First-principles data

Task: estimate the GW (G0W0@PBE) result for Sb2Se2Te (R-3m, No. 166) (+2% biaxial strain in the (0001) plane).
Answer: calculated E_gap 0.3 eV

Task: estimate the DFT (r2SCAN) result for Sn2CdGeO4 (Cm, No. 8) (on the lattice of MgSn2GeO4).
Answer: calculated E_gap 0.7 eV